Computed values

According to HSE06, Au at the Al position (AuAl) in corundum (Al$_2$O$_3$) (charge -1, spin 1/2, about C1 symmetry, nucleus: O with 3 Al at 1.82 to 1.95 Å and 1 Au at 2.28 Å, 2.28 Å from the atom with the most spin) has a Fermi contact hyperfine coupling a$_{iso}$ of ¹⁷O of -48.6 MHz, a ¹⁷O dipolar hyperfine coupling T (A∥ = a$_{iso}$ + 2T) of -16.6 MHz, a quadrupolar coupling constant χ of oxygen-17 of 2.01 MHz, a η of 0.84, a spin density integrated over the atom's Voronoi cell of 0.094 electrons and a site-projected net spin of s character (PAW sphere) of 0.006 electrons. According to rev-vdW-DF2, the band of the Si-H stretch of SiH bonded to three Si (2 modes per cell) at the reacting site after the step B2H6(g) → BH3* + BH3(g) (at two neighbouring top atoms (bare Si and bare Si)) on otherwise hydrogen-terminated Si(111) surface (in-plane cell area of 1.2 nm²) (remark: not checked against measurements; the product may have lower forms) has an out-of-plane IR intensity per cell of 9.4 km/mol. According to ωB97M-V/C-PCM//B3LYP-D4, Ge-O bond cleavage in Ge(OH)$_3$-OGe(OH)$_3$ by (COOH)2(aq), with Ge(OH)$_3$-OGe(OH)$_3$ as a model cluster for GeO$_2$ (3 extra explicit H2O, [etchant] = 1 M, associative alternative to the lowest pathway found) (remark: this method missed its lab check) has a Gibbs free energy barrier at 25 °C (largest rise from the reactants or any preceding minimum) of 69.6 kJ mol⁻¹. According to r2SCAN+rVV10, a ferroelectric o-phase (Pca21) Hf$_{0.5}$Zr$_{0.5}$O$_2$ (001) layer between two grounded Ta-terminated TaN (111) contacts (8 cation planes thick, ordered alloy, rock-salt TaN strained to fit the film, abrupt single-domain model, polarization counted from cubic fluorite, with 1/2 O removed and 1/2 F added for each outermost cation at its top interface, polarized toward the top interface, at the interface that the polarization points toward) (remark: not checked against measurements; an electrode reconstructed) has a maximum protrusion of film oxygen beyond the film's outermost cations of 0.45 Å. According to rev-vdW-DF2//r2SCAN+rVV10, the etch step CH3F(g) → CH3 (on 1 O) + F (on 2 Zr) (CH3F breaking its C-F bond) on bare monoclinic ZrO2(001) (1.07 nm² cell) (remark: not checked against measurements; the surface is metastable, as it has a lower form) has a reactant adsorption energy (negative if bound) of -0.73 eV and a reaction energy from separated reactants to product of -2.44 eV. At the PBEsol on HSE06 geometries level, vanadium at the Si position paired with P at the Si position in 4H-SiC (4H polytype, charge 0, spin 1, on the quasi-cubic site of Si and the quasi-cubic site of Si, about C1 symmetry, nucleus: Si with 4 C at 1.84 to 1.90 Å, 3.09 Å from the atom with the most spin) shows a spin density integrated over the atom's Voronoi cell of 0.013 electrons. At the r2SCAN+rVV10 level, vacancy-compensated Eu-doped ZrO$_2$ in the antipolar Pbca structure, 6.25% Eu on cation sites, 1.56% V_O on O sites (fully relaxed, single Zr$_{30}$Eu$_2$O$_{63}$ SQS) (remark: not checked against measurements) shows a short lattice constant of the pseudocubic cell of 5.054 Å, an intermediate edge length of the pseudocubic cell of 5.117 Å and a longest cell edge in the pseudocubic setting of 5.278 Å. At the RPBE on rescaled rev-vdW-DF2 geometries level, subsurface interstitial F under the ferromagnetic Co(0001) surface (2.1 F atoms/nm², most stable site up to 2.15 Å deep) (remark: the same calculation in rev-vdW-DF2 missed its lab check on pure metals) shows a reaction energy for HF(g) → F(absorbed) + ½ H$_2$(g) (negative if exothermic) of 3.94 eV and an energy referenced to fluorine adsorbed on the surface of 4.28 eV. At the rev-vdW-DF2 level, SiH$_3$SiH$_2$SiH$_2$ adsorbed on Si-terminated tetragonal WSi$_2$(112) precovered with 4.0 N(CH$_3$)$_2$ per nm² (in-plane cell area 1.24 nm²) shows a nearest-neighbor distance from adsorbate Si to surface Si of 2.37 Å, a d$_{max}$(Si-H) within the adsorbate of 1.50 Å and a d$_{max}$(Si-Si) within the adsorbate of 2.36 Å. At the ωB97M-V/SMD//B3LYP-D4 with no outer waters level, aqueous [Sb(O2)(OH)5]²⁻ (octahedral, singlet, ligand bound by 1 O; ligand, in any protonation state: peroxide) shows a Sb–O(ligand) Wiberg bond index of 0.56, a minimum antimony–hydroxide Wiberg bond index of 0.54 and a max Wiberg BO for Sb–hydroxo bonds of 0.59. At the RPBE on rescaled r2SCAN geometries level, a free-standing [100] nanowire (d = 1.17 nm) of AuAl$_2$ (Fm-3m) (36 atoms/cell, cell formula Al$_{24}$Au$_{12}$) (remark: partly reconstructed from the ideal cut) shows a Fermi-level DOS per atom of 0.730 states/(eV atom). At the ωB97M-V//ωB97X-D3(BJ) level, the reactant complex of the gas-phase ligand exchange Ti(CH3)2Cp2 + AlCl3 → Ti(CH3)Cp2Cl + Al(CH3)Cl2 (calculated as a singlet) (remark: not checked against measurements) shows an enthalpy relative to the separated reactants at 298 K of -92.0 kJ mol⁻¹.